DFT results

When C on Si's site next to a vacancy of Si in 4H-SiC (P63mc) (on the hexagonal site of Si and the quasi-cubic site of Si, net spin 2 μB at charge 0 and 3 μB at charge -1, in a metastable form at charge 0) is calculated with r²SCAN (remark: may be a broken-symmetry spin state; the spin is unsure; this method missed its lab check), the transition level above valence band (0/-1) is 0.91 eV and the transition level below conduction band (0/-1) is 1.70 eV.

When the reaction of NH$_2$OH, via its O atom, with the In$_2$O$_3$ cluster model In(OH)$_2$(H$_2$O)-OIn(OH)$_2$(H$_2$O) that breaks the In–O bond in aqueous solution (3 further explicit waters, etchant at 1 mol/L, a path on which the metal first binds the new group) is calculated with ωB97M-V/SMD//B3LYP-D4 (remark: this method missed its lab check; the metal has fewer neighbors than in many solids, so may react far more easily than its film; the metal may hold too few waters; ωB97M-V's barriers on metals are below measured ones; forms with a further bridge, which can be much lower, were left out), the gas-phase electronic part of the Gibbs energy barrier at 25 °C is 126.6 kJ/mol, the continuum solvation part of the Gibbs energy barrier at 25 °C is -67.7 kJ/mol, the zero-point part of the Gibbs energy barrier at 25 °C is -7.9 kJ/mol, the thermal enthalpy part of the Gibbs energy barrier at 25 °C is 4.7 kJ/mol and the entropic (-TΔS) part of the Gibbs energy barrier at 25 °C is -12.5 kJ/mol.